With PBEsol, we obtain for chalcopyrite AgGaS$_{2}$ (110) (space group I$\bar{4}$2d, No. 122) (8.0 Å film) an E$_{surf}$ of 0.42 J m⁻². With BEEF-vdW, we obtain for YZr3N4 (space group Pm-3m) a N(E) within ~0.4 eV of E$_{F}$ of 0.308 states/eV per atom. Calculations on Mn$_{2}$CoZn (110) (space group F$\bar{4}$3m, No. 216) (6.0 Å film) with r2SCAN (remark: doubtful) yield a work function of 4.64 eV. With r2SCAN, we obtain for a neutral S-on-Tl antisite in Cu$_{4}$TlS$_{3}$ (space group P4/mmm, No. 123) (32-atom cell) an average outward breathing displacement of the defect's nearest neighbours of 0.033 angstrom and a maximum host-atom displacement Δr$_{max}$ of 0.493 angstrom.